Simulation summary

harmonic transition-state theory on r²SCAN+rVV10//rev-vdW-DF2 gives the decomposition of HCOOH* to CHOH* + O* on the (10-15) surface of ruthenium precovered with ethylbenzene at 1.8 molecules per square nanometer (1.69 nm² cell, PhEt: ethylbenzene) (remark: the same calculation in rev-vdW-DF2 missed its lab check on clean surfaces' barriers) a log10 of the backward rate constant in s⁻¹ (300 °C, per site at unit coverages) of -1.1.
harmonic transition-state theory on rev-vdW-DF2 gives the reaction MoO2I2* → MoO2I* + I* on Mo(111) (remark: this method missed its lab check on barriers; a pose with a barely broken bond is lower; it probably has a faster way to split) a log10 of the backward rate constant in s⁻¹ (300 °C, per site at unit coverages) of 6.6.